DFT results

Within DD-r2SCAN, an oxygen substitutional on nitrogen neighboring a germanium substitutional on silicon in β-silicon nitride (in its lowest form at each charge) (remark: not checked against measurements) is found to have a lowest eigenvalue of the elastic dipole tensor in charge state -1, with the Fermi level at the VBM (positive for lattice expansion) of 0.6 eV, a middle principal elastic dipole moment at charge -1, Fermi level at VBM (sign convention: positive expands the crystal) of 2.0 eV and a P_1 in the -1 charge state for E_F = E_v (elastic dipole principal values ordered P_1 ≥ P_2 ≥ P_3, positive for dilatation of the crystal) of 16.8 eV.
Within r²SCAN, a fluorine interstitial neighboring an yttrium substitutional on calcium in calcium fluoride (CaF2) in #225 (in its lowest form at each charge) (remark: the supercell may bias an open shell's anisotropy; not checked against measurements) is found to have a lowest eigenvalue of the elastic dipole tensor in charge state +1, with the Fermi level at the VBM (positive for lattice expansion) of 1.5 eV, a middle principal elastic dipole moment at charge +1, Fermi level at VBM (sign convention: positive expands the crystal) of 4.4 eV and a P_1 in the +1 charge state for E_F = E_v (elastic dipole principal values ordered P_1 ≥ P_2 ≥ P_3, positive for dilatation of the crystal) of 4.6 eV.
A gallium substitutional on silicon neighboring an arsenic substitutional on silicon in α-quartz silica in #154 (in its lowest form at each charge) was studied in HSE06 (remark: the pair may not be bound; not checked against measurements), where its lowest eigenvalue of the elastic dipole tensor in charge state -2, with the Fermi level at the VBM (positive for lattice expansion) equals -2.0 eV, its middle principal elastic dipole moment at charge -2, Fermi level at VBM (sign convention: positive expands the crystal) equals 2.2 eV and its P_1 in the -2 charge state for E_F = E_v (elastic dipole principal values ordered P_1 ≥ P_2 ≥ P_3, positive for dilatation of the crystal) equals 14.4 eV.
Within DD-r2SCAN, a phosphorus-on-indium antisite neighboring a magnesium substitutional on indium in indium phosphide (InP) (in its lowest form at each charge) is found to have a lowest eigenvalue of the elastic dipole tensor in charge state -1, with the Fermi level at the VBM (positive for lattice expansion) of -9.9 eV, a middle principal elastic dipole moment at charge -1, Fermi level at VBM (sign convention: positive expands the crystal) of -9.4 eV and a P_1 in the -1 charge state for E_F = E_v (elastic dipole principal values ordered P_1 ≥ P_2 ≥ P_3, positive for dilatation of the crystal) of 0.1 eV.
A carbon substitutional on oxygen neighboring a carbon substitutional on oxygen in α-alumina (in its lowest form at each charge) was studied in DD-r2SCAN (remark: the supercell may bias an open shell's anisotropy; not checked against measurements), where its lowest principal elastic dipole moment at charge 0 (positive sign: defect expands the lattice) equals 1.4 eV, its second-largest principal component of the elastic dipole tensor for charge state 0 (positive if the defect expands the lattice) equals 21.1 eV and its elastic dipole tensor, max. principal value (q = 0, > 0 for expansion) equals 23.8 eV.
Within HSE06, Ga on Si's site next to Sc on Si's site in 4H-SiC in P63mc (in its lowest form at each charge) (remark: not checked against measurements) is found to have a lowest eigenvalue of the elastic dipole tensor in charge state -1, with the Fermi level at the VBM (positive for lattice expansion) of 15.8 eV, a middle principal elastic dipole moment at charge -1, Fermi level at VBM (sign convention: positive expands the crystal) of 21.2 eV and a P_1 in the -1 charge state for E_F = E_v (elastic dipole principal values ordered P_1 ≥ P_2 ≥ P_3, positive for dilatation of the crystal) of 22.0 eV.
A nitrogen vacancy defect neighboring a hafnium substitutional on aluminum in aluminum nitride (AlN) (in its lowest form at each charge) was studied in HSE06 (remark: not checked against measurements), where its lowest eigenvalue of the elastic dipole tensor in charge state +1, with the Fermi level at the VBM (positive for lattice expansion) equals 3.0 eV, its middle principal elastic dipole moment at charge +1, Fermi level at VBM (sign convention: positive expands the crystal) equals 8.3 eV and its P_1 in the +1 charge state for E_F = E_v (elastic dipole principal values ordered P_1 ≥ P_2 ≥ P_3, positive for dilatation of the crystal) equals 9.8 eV.
N on O's site next to W on Hf's site in HfZrO4 in Pc (an ordered alloy, in its lowest form at each charge) was studied in r²SCAN (remark: not checked against measurements), where its lowest eigenvalue of the elastic dipole tensor in charge state +1, with the Fermi level at the VBM (positive for lattice expansion) equals -6.8 eV, its middle principal elastic dipole moment at charge +1, Fermi level at VBM (sign convention: positive expands the crystal) equals -4.8 eV and its P_1 in the +1 charge state for E_F = E_v (elastic dipole principal values ordered P_1 ≥ P_2 ≥ P_3, positive for dilatation of the crystal) equals 1.3 eV.
Within HSE06, an interstitial hydrogen atom neighboring a barium substitutional on hafnium in baddeleyite-type hafnium oxide (in its lowest form at each charge) (remark: not checked against measurements) is found to have a lowest eigenvalue of the elastic dipole tensor in charge state -3, with the Fermi level at the VBM (positive for lattice expansion) of 22.4 eV, a middle principal elastic dipole moment at charge -3, Fermi level at VBM (sign convention: positive expands the crystal) of 26.3 eV and a P_1 in the -3 charge state for E_F = E_v (elastic dipole principal values ordered P_1 ≥ P_2 ≥ P_3, positive for dilatation of the crystal) of 37.4 eV.
A zinc substitutional on gallium neighboring a zinc substitutional on gallium in gallium nitride (GaN) (in its lowest form at each charge) was studied in r²SCAN (remark: not checked against measurements), where its lowest eigenvalue of the elastic dipole tensor in charge state -1, with the Fermi level at the VBM (positive for lattice expansion) equals -2.0 eV, its middle principal elastic dipole moment at charge -1, Fermi level at VBM (sign convention: positive expands the crystal) equals 4.3 eV and its P_1 in the -1 charge state for E_F = E_v (elastic dipole principal values ordered P_1 ≥ P_2 ≥ P_3, positive for dilatation of the crystal) equals 7.6 eV.
Fe on Ga's site next to Zn on Ga's site in β-Ga2O3 in C2/m (in its lowest form at each charge) was studied in r²SCAN (remark: the supercell may bias an open shell's anisotropy; not checked against measurements), where its lowest eigenvalue of the elastic dipole tensor in charge state -1, with the Fermi level at the VBM (positive for lattice expansion) equals 4.9 eV, its middle principal elastic dipole moment at charge -1, Fermi level at VBM (sign convention: positive expands the crystal) equals 5.4 eV and its P_1 in the -1 charge state for E_F = E_v (elastic dipole principal values ordered P_1 ≥ P_2 ≥ P_3, positive for dilatation of the crystal) equals 5.7 eV.
An yttrium substitutional on zirconium neighboring a chlorine substitutional on oxygen in monoclinic zirconia (in its lowest form at each charge) was studied in HSE06 (remark: not checked against measurements), where its lowest principal elastic dipole moment at charge 0 (positive sign: defect expands the lattice) equals 4.4 eV, its second-largest principal component of the elastic dipole tensor for charge state 0 (positive if the defect expands the lattice) equals 13.4 eV and its elastic dipole tensor, max. principal value (q = 0, > 0 for expansion) equals 30.2 eV.